DFT results

Calculations on rhombohedral boron monoselenide (BSe) (R-3m, no. 166) with r2SCAN+D4 yield an E<sub>form</sub> of -0.2 eV atom⁻¹. Calculations on monoclinic Ag<sub>4</sub>O<sub>8</sub>STe (Cc, no. 9) with DFT (r2SCAN) yield an E<sub>form</sub> of -0.8 eV atom⁻¹. With DFT-PBEsol, we obtain for trigonal RuSn<sub>4</sub>Te<sub>2</sub> (P-3m1, no. 164) an E<sub>form</sub> of -0.1 eV atom⁻¹. Calculations on monoclinic Al<sub>3</sub>Hf<sub>9</sub>Li<sub>3</sub>Ni<sub>3</sub>Pd<sub>5</sub>PtSn<sub>6</sub> (Cm, no. 8) with DFT (r2SCAN) yield an E<sub>form</sub> of -0.7 eV atom⁻¹. Calculations on tetragonal Hf<sub>2</sub>Si<sub>2</sub>Ta (P4/mbm, no. 127) with DFT (r2SCAN) yield an E<sub>form</sub> of -0.8 eV atom⁻¹. With r2SCAN+rVV10, we obtain for monoclinic Be<sub>3</sub>Mg<sub>2</sub>Te<sub>5</sub> (P2<sub>1</sub>, no. 4) an E<sub>form</sub> of -0.6 eV atom⁻¹. With DFT (r2SCAN), we obtain for orthorhombic AlHf<sub>4</sub>N<sub>2</sub> (Cmcm, no. 63) an E<sub>form</sub> of -1.2 eV atom⁻¹. With r2SCAN+rVV10, we obtain for hexagonal Ac<sub>2</sub>CoSi (P6<sub>3</sub>/mmc, no. 194) an E<sub>form</sub> of -0.3 eV atom⁻¹. Calculations on orthorhombic LiAl2O2N (Pnnm) with r2SCAN+rVV10 yield an E<sub>form</sub> of -2.5 eV atom⁻¹. Calculations on tetragonal CeP<sub>2</sub>Ru<sub>2</sub> (I4/mmm, no. 139) with DFT (r2SCAN) yield an E<sub>form</sub> of -1.1 eV atom⁻¹. Calculations on cubic Ba<sub>3</sub>O<sub>12</sub>Ta<sub>2</sub>Ti<sub>2</sub> (Pn-3m, no. 224) with hybrid DFT (HSE06) yield an E<sub>form</sub> of -3.1 eV atom⁻¹. With DFT (r2SCAN), we obtain for tetragonal CoMn<sub>4</sub>Sb<sub>2</sub> (I4/mcm, no. 140) an E<sub>form</sub> of -0.1 eV atom⁻¹.